Simulation summary

| formula | space group | system | experiment | method | remark | result |
|---|---|---|---|---|---|---|
| Pt₃Zr₃Ge₂C | I-4m2 | - | - | DFT-PBEsol | - | electron effective mass 0.17 m_0 |
| HfTa₃C₄ | Pmmm | - | - | PET-MAD-S 1.6 (machine-learned potential) | - | incompressibility 249 GPa |
| ordered Ge₀.₅Si₀.₅C | P-6m2 | uniaxial strain ∥ [1-100]: +0.5% | - | r²SCAN+D3(BJ) | - | length of lattice vector a 3.157 Å; c lattice constant 6.990 Å; calculated density 3.444 g/cc; average nearest-neighbor distance 1.819 Å; shortest center-to-vertex distance in the Si coordination polyhedron 1.819 Å; maximum first-shell bond length around silicon 1.823 Å |
| Rh₂MgBaN₂ | P4/mmm | - | - | DFT (r2SCAN) | - | wavenumber of the lowest-lying optical phonon at the Brillouin zone centre (negative if imaginary) -118.0 cm-1 |
| NbHfSi₂C₄ | P3m1 | - | - | vdW-DF-cx | - | E_form 0.0 eV per atom |
| Ir₂RuW | I4/mmm | - | - | DFT-PBEsol | - | elastic stiffness constant C13 244.6 GPa; elastic stiffness constant C33 624.4 GPa; elastic stiffness constant C44 271.6 GPa; free-carrier plasma energy averaged over all directions 5.950 eV; in-plane Drude plasma frequency 5.575 eV; c-axis Drude plasma frequency 6.637 eV |
| Al₄Ga₃As₇ | R3m | - | - | OFR2 | - | harmonic average of the effective mass of holes over crystal directions 0.200 m_0 |
| LiNbO3-type SnZnO₃ | - | uniaxial strain ∥ [1-100]: +3% | - | DFT (LDA) | - | strain energy 6.828 meV/atom; tension-positive uniaxial stress 6.718 GPa |
| SmNi2P2 | Fmmm | +2% biaxial strain in the (001) plane | - | hybrid DFT (HSE06) | - | net spin moment 0.0 Bohr magnetons per atom |
| Ag₂B₂TeS₂Se | C2 | - | - | MGGAC | - | harmonic average of the effective mass of holes over crystal directions 0.632 m_0 |
| Al3P2As | P-4m2 | at 1 GPa | - | DD-RSH-CAM | - | calculated bandgap 2.2 eV |
| δ-SnAu | P6₃/mmc | - | - | PBEsol+SOC | without LO-TO splitting | highest-frequency Γ mode without LO–TO splitting 166 cm-1 |
| VSrO₂ | R-3m | - | - | PBEsol+DMFT | not the ground state | largest long-lived d-shell local moment in the paramagnetic state 2.919 μB; maximum instantaneous local moment of a d shell 2.996 μB |
| BaS₃ | C2/m | - | - | hybrid DFT (HSE06) | - | E_form -0.9 eV per atom |
| NaRa2O6Br | Fm-3m | - | - | DFT (LDA) | doubtful | harmonic average of the effective mass of holes over crystal directions 2.609 m_0 |
| Y4InGaN6 | P2/m | - | - | TPSSh | - | calculated minimum direct energy gap 1.821 eV |
| MgScIrGe | F-43m | - | - | DFT (r2SCAN) | - | mean atomic volume 16 Å^3/atom |
| Lu3SeS2 | P-3m1 | - | - | DFT-PBEsol | - | (ρλ)_ab 12.03 10⁻¹⁶ Ω m²; ρλ product along [001] 13.55 10⁻¹⁶ Ω m²; Poisson's ratio (Voigt–Reuss–Hill average) 0.314; speed of sound (longitudinal, polycrystalline) 4.154 km/s; isotropic aggregate VS 2.164 km/s; Debye temperature from elastic constants 267.5 K |
| beta-As₂Te₃ | - | biaxially strained by +1.6% in the (0001) plane, cell otherwise fixed | - | r²SCAN+rVV10 | - | strain energy 5.018 meV/atom; mean in-plane stress σ∥ (positive = tensile) 1.790 GPa |
| SnSr₆GeNF | F-43m | - | - | DFT (LDA) | - | mean atomic volume 26 Å^3/atom |
| KSbTe₂ | R3m | - | - | PET-OMat-S (machine-learned potential) | - | E_form -0.5 eV per atom |
| Li3Sc3Ag3Al2Ga | Imm2 | +1% biaxial strain in the (001) plane | - | r²SCAN+D3(BJ)-ATM | - | calculated bandgap 0.0 eV |
| ordered Mg₀.₆Cd₀.₄Se | I-4m2 | - | - | DFT (r2SCAN) | - | wavenumber of the lowest-lying optical phonon at the Brillouin zone centre (negative if imaginary) 38.77 cm-1 |
| Hg₄PbSe₅ | Imm2 | - | - | hybrid DFT (HSE06) | - | calculated density 7.434 g/cc; average nearest-neighbor distance 2.697 Å; length of lattice vector a 4.408 Å; unit-cell edge length b 22.80 Å; c lattice constant 6.244 Å; Se-site bond length averaged over the 4 nearest neighbours 2.737 Å |
| Cd3Mg3S4Te2 | P3m1 | - | - | hybrid DFT (HSE06) | - | electron effective mass 0.20 m_0 |
| B4P3Sb | P3m1 | +1% uniaxial strain along [1-100] | - | GFN1-xTB (tight binding) | - | wavenumber of the lowest-lying optical phonon at the Brillouin zone centre (negative if imaginary) 88.85 cm-1 |
| TaAgCl₆ | R-3 | P = 1 GPa | - | DFT (r2SCAN) | - | mean atomic volume 24 Å^3/atom |
| AgSbO₂ | C2/c | - | - | DFT (r2SCAN) | - | calculated density 6.485 g/cc; average nearest-neighbor distance 2.023 Å; length of lattice vector a 7.811 Å; c lattice constant 5.464 Å; angle between the a and c axes of the conventional cell 124.6 degrees; Ag-site bond length averaged over the 6 nearest neighbours 2.759 Å |
| LiCsGeF₆ | P312 | - | - | DFT (r2SCAN) | without LO-TO splitting | highest-frequency Γ mode without LO–TO splitting 610 cm-1 |
| ordered Sn₀.₁₂₅Ge₀.₆₂₅Si₀.₂₅ | Cmm2 | biaxially strained by +4.5% in the (001) plane, cell otherwise fixed | - | PET-OMat-S (machine-learned potential) | without LO-TO splitting | highest-frequency Γ mode without LO–TO splitting 330 cm-1 |
| ZrLa₂SrO₆ | R-3 | - | - | DFT (r2SCAN) | - | static relative permittivity 27 |
| rhombohedral KNbO3 | R3m | +1% uniaxial strain along [1-100] | unstrained KNbO3 (orthorhombic, Amm2): thermal conductivity = 4 W/(m K) | DFT (r2SCAN) | doubtful: the cells may differ in a second way, such as a distortion that only some of them made, so their differences needn't come from the stated change | wavenumber of the lowest-lying optical phonon at the Brillouin zone centre (negative if imaginary) 183.3 cm-1; κl,avg (300 K) 8.842 W m-1 K-1; κL perpendicular to c at 300 K 8.631 W m-1 K-1; c-axis component of the lattice thermal conductivity tensor at 300 K 9.264 W m-1 K-1; orientation-averaged phonon thermal conductivity at 300 K for isotopically pure material 8.893 W m-1 K-1 |